{"formula": "ZnGaSnAs3", "sg": "Imm2", "case": "(001) surface", "xc": "r2SCAN+rVV10", "remark": "may be polar", "surface energy [J/m²]": 1.4}
{"formula": "Sc2Co3Ga", "sg": "P6_3/mmc, no. 194", "case": "(0001) slab", "xc": "r²SCAN", "surface energy [J/m²]": 1.8}